First-principles data

Sr₂Pt₂InSn₃(010) surface [Cm], 4.4 Å thin film
functional: DFT-HSE06
remark: doubtful: it includes the strain energy of another functional's geometry
surface energy σ: 0.87 J/m2

HfSnTe₄ [Cmc2₁], antimony-for-tellurium substitution (Sb_Te) (site 4 of 4), 1 out of 24
functional: HSE06+D3(BJ)
calculated maximum bandgap in the neighbourhood of the Fermi energy: 0.273 eV
calculated energy separation between the highest filled and lowest empty states: 0.000 eV

ZnMoO4 [P21/c], (010) surface, 10.2 Å film
functional: r²SCAN+SOC
electron affinity (EA): 3.76 eV

PbCd₃S₄ [Cm]
functional: DFT-PBEsol
wavenumber of the lowest-lying optical phonon at the Brillouin zone centre (negative if imaginary): 32.79 1/cm

ordered Ta₀.₂Nb₀.₈Mn(110) surface [P4/mmm], 8.6 Å thin film
functional: DFT-HSE06
net magnetic moment μ: 0.69 μ_B/atom

BaCaCdPAs(010) surface [Cmc2₁], 8.6 Å thin film
functional: HSE12s
remark: doubtful: it includes the strain energy of another functional's geometry
surface energy σ: 0.72 J/m2

GaAl2In3P3Sb3 [Pmm2]
functional: PET-MAD-S 1.6 (machine-learned potential)
V/N: 27.1 Å³/atom

InGaBP₃(010) surface [Cm], 9.1 Å thin film
functional: DFT-r2SCAN
electron affinity (EA): 4.21 eV